Computed values

Formula, Symmetry, System, Method, Result
SrCaPtAu, F-43m, "(110) surface, 7.6 Å film", r2SCAN+rVV10, work function 2.85 eV
Ca3Cu2Ni2As4, P-3m1, "V(Ni)^0 center, 33-atom cell", HSE06 hybrid DFT, density of states within about 0.4 eV of the Fermi level 0.306 states/eV per atom
Ti7Cr6, R-3m, "(10-11) surface, 8.2 Å film", DFT-LDA, density of states within about 0.2 eV of the Fermi level 1.308 states/eV per atom
Hf3Si2, P4/mbm, "Pt(Si) center, 1 in 12", r2SCAN meta-GGA, lattice constant a 7.013 Å; lattice constant c 3.670 Å; mean distance from the doped site to its 9 nearest neighbours 2.769 Å; change in volume per atom 0.901 %